Simulation summary

luzonite Ga3AlAs4 (space group P-43m), interstitial Cl, an ordered alloy / r2SCAN meta-GGA / Bader charge on Cl for defect charge state q = +1: -0.73 e / Bader charge on Cl for defect charge state q = -1: -0.88 e
ordered Mg0.5Zn0.5Se (space group P-4m2), selenium-site chlorine, atomically ordered alloy / r2SCAN+rVV10 / Bader charge on Cl for defect charge state q = +1: -0.86 e